{"formula": "silicon-I", "case": "nearest-neighbor Sb_Si–Sn_Si pair, charge +1, atom: Si with 3 Si at 2.34 to 2.35 Å and 1 Sb at 2.54 Å, 2.5 Å from the defect", "xc": "PBEsol ΔSCF on r2SCAN geometries", "remark": "such values missed their lab check; one k-point can split like atoms by about 0.3 eV; the frozen core may make Si's shifts 10 to 20% too large", "core-level Si 2p binding-energy shift (relative to the perfect crystal) [eV]": 0.53}
{"formula": "the reaction CH3C(O)2CHC(CH)O* + O* → CH3C(O)2CC(CH)O* + OH* on Ru(10-15)", "xc": "optB88-vdW//rev-vdW-DF2", "remark": "the same calculation in rev-vdW-DF2 missed its lab check", "activation barrier from the separately adsorbed reactants [eV]": 1.85}